{"compound": "ordered ZnTe0.5Se0.5", "space_group": "P-4m2, tetragonal", "method": "PBE+U", "mean atomic volume [Å3/atom]": 26.7}
{"compound": "MgBe3O4", "space_group": "Cm, monoclinic", "system": "neutral Va_Be (site 1 of 3), 32 atoms per supercell", "method": "PBE", "remark": "doubtful", "total magnetization of the cell [μB]": 2}
{"compound": "Ca4PSbO", "space_group": "I4mm", "system": "(100) surface, 9.1 Å film", "method": "PBEsol", "specific surface energy [J/m²]": 0.82}
{"compound": "alpha-GeTe", "space_group": "R3m", "system": "(11-20) surface, 6.2 Å film", "method": "revPBE+SOC", "EA [eV]": 4.17, "measured": "GeTe (R3m): electron affinity = 4.2 eV (2e+20 carriers per cm³, from Al-Al2O3-GeTe junction, tunnelling)"}
{"compound": "BiSb5As6", "space_group": "Cm", "method": "SevenNet-l3i5 (machine-learned potential)", "mean atomic volume [Å3/atom]": 28.3}
{"compound": "EuAg3Au2", "space_group": "Cmmm, orthorhombic", "method": "PBEsol", "maximum atom-resolved spin moment [μB]": 6.585, "E_mix (ref. EuAu5 and EuAg5, both P6/mmm) [meV atom⁻¹]": -18.53}
{"compound": "lithium gallium selenide (LiGaSe2)", "system": "thin (11-20)-oriented layer, thickness ≈ 8 Å, indices referred to the ordered cell", "method": "HSE06", "EA [eV]": 4.12}
{"compound": "AlIn5As6", "space_group": "Cm, monoclinic", "method": "PET-OMAD-S (machine-learned potential)", "bulk modulus [GPa]": 55}
{"compound": "CoAg", "space_group": "P4/nmm", "method": "PET-OMat-S (machine-learned potential)", "c44 [GPa]": 52.59, "Hill-averaged Poisson ratio": 0.349, "polycrystalline longitudinal sound velocity [km/s]": 4.174, "S-wave velocity of the polycrystalline material [km/s]": 2.011, "ΘD (elastic) [K]": 276.5}
{"compound": "alumina (Al2O3)", "space_group": "R-3, rhombohedral", "system": "(11-20)-oriented surface, thickness t = 7.2 Å", "method": "PBEsol", "nearest-neighbor distance averaged over all atoms [angstrom]": 1.807, "z_max − z_min of the slab's atomic positions [angstrom]": 6.666, "separation of the closest pair of atoms [angstrom]": 1.714}
{"compound": "TaWSi4", "space_group": "Cmmm", "system": "(010) surface, 15.9 Å film", "method": "PBEsol", "specific surface energy [J/m²]": 2.49}
{"compound": "TaMoSe4", "space_group": "Pmmn, orthorhombic", "system": "isolated sheet, 2-layer slab", "method": "PBE+D3(BJ)", "energy of cleavage [J/m²]": 0.61}
{"compound": "In3Al2GaP2As4", "space_group": "C2, monoclinic", "method": "MACE-MPA-0 (machine-learned potential)", "bulk modulus [GPa]": 66}
{"compound": "FeCoNi", "space_group": "P3m1", "system": "(11-20) surface, 3.7 Å film", "method": "PBEsol", "specific surface energy [J/m²]": 2.67}
{"compound": "ordered W0.75Mo0.25Si2", "space_group": "Cmmm, orthorhombic", "method": "PET-OMAD-S (machine-learned potential)", "G_Hill [GPa]": 166.2, "VRH Young's modulus [GPa]": 395.4}
{"compound": "wurtzite SiGe", "space_group": "P63mc", "system": "(10-10) surface, 10.1 Å film, hydrogen-capped", "method": "HSE06@PBE", "calculated band gap Eg [eV]": 1.46, "measured": "Si0.5Ge0.5 (alloy, amorphous): optical gap = 1.43 eV (film, hydrogenated a-Si,Ge:H, about 50 at.% Ge, magnetron sputtered, Tauc plot)"}
{"compound": "ordered Cd0.4Zn0.6Se0.8Te0.2", "space_group": "Imm2, orthorhombic", "method": "PET-MAD-S 1.6 (machine-learned potential)", "ΔEf [eV per atom]": -0.76}
{"compound": "CdHgZn2S4", "space_group": "Cm", "system": "(010) surface, 9.9 Å film", "method": "PBE", "ionization potential (IP) [eV]": 5.68}
{"compound": "diamond (carbon)", "system": "(111)-oriented surface, H-terminated 16.4 Å slab", "method": "PBE", "remark": "doubtful", "calculated lowest direct band-gap energy E_dir [eV]": 4.341, "measured": "bulk C (diamond, Fd-3m): smallest direct gap = 7.5 eV (approximate)"}
{"compound": "NaLiNb2O6", "space_group": "R3", "method": "LDA", "a [angstrom]": 5.229, "c-axis length [angstrom]": 14.45, "theoretical density [g cm⁻³]": 4.537, "nearest-neighbor distance averaged over all atoms [angstrom]": 1.949, "mean Nb–neighbor distance (6 nearest neighbors) [angstrom]": 1.992}
{"compound": "PdNi", "space_group": "R-3m, rhombohedral", "system": "In_Pd, doped with 25% indium", "method": "PBEsol", "a [angstrom]": 2.682, "c-axis length [angstrom]": 12.71, "mean distance between the dopant and its 12 nearest neighbours [angstrom]": 2.653, "change in average atomic volume [%]": 3.944}
{"compound": "trigonal tellurium", "space_group": "P3_221, trigonal", "system": "Sb_Te, 1 out of 27", "method": "r²SCAN", "remark": "doubtful", "energy of substitution [eV]": 0.16}
{"compound": "fcc palladium", "system": "(001)-oriented surface, thickness t = 15.5 Å", "method": "rSCAN", "near-Fermi-level density of states (DOS, window half-width ≈ 0.2 eV) [states/eV per atom]": 2.015}
{"compound": "NaZnP", "space_group": "P4/nmm, tetragonal", "system": "(100)-oriented surface, thickness t = 12.0 Å", "method": "PBE+D3", "calculated band gap Eg [eV]": 0.86}
{"compound": "LaY3Se4", "space_group": "Pm-3m, cubic", "system": "Sr_La, doped with 25% strontium", "method": "PBE", "near-Fermi-level density of states (DOS, window half-width ≈ 0.4 eV) [states/eV per atom]": 0.523}
{"compound": "ordered Hf0.5Ti0.5GaAs", "space_group": "C2, monoclinic", "system": "(100)-oriented surface, thickness t = 6.7 Å", "method": "PBE", "remark": "doubtful: it includes the strain energy of another functional's geometry", "specific surface energy [J/m²]": 1.23}
{"compound": "γ-indium monoselenide", "method": "r2SCAN+D3(BJ)", "calculated lowest direct band-gap energy E_dir [eV]": 0.696, "measured": "smallest direct gap = 1.35 eV (rhombohedral)"}
{"compound": "ordered AlAs0.5Sb0.5", "space_group": "R3m, rhombohedral", "system": "(11-20)-oriented surface, thickness t = 6.3 Å", "method": "PBE+D3", "remark": "doubtful: it includes the strain energy of another functional's geometry", "specific surface energy [J/m²]": 0.80}
{"compound": "ordered Cd0.5Hg0.5Se", "space_group": "P3m1, trigonal", "system": "(11-20)-oriented surface, thickness t = 6.5 Å", "method": "PBE", "remark": "doubtful: it includes the strain energy of another functional's geometry", "specific surface energy [J/m²]": 0.17}
{"compound": "YGa2", "space_group": "P6/mmm, hexagonal", "system": "(11-20)-oriented surface, thickness t = 10.6 Å", "method": "PBE", "nearest-neighbor distance averaged over all atoms [angstrom]": 2.720, "z_max − z_min of the slab's atomic positions [angstrom]": 9.020, "separation of the closest pair of atoms [angstrom]": 2.466}
{"compound": "InAl2As2Sb", "space_group": "Imm2, orthorhombic", "method": "PBEsol", "mean atomic volume [Å3/atom]": 26.4}
{"compound": "MoW2O9", "space_group": "Cmmm", "method": "PBE", "mean Mo–neighbor distance (6 nearest neighbors) [angstrom]": 1.911}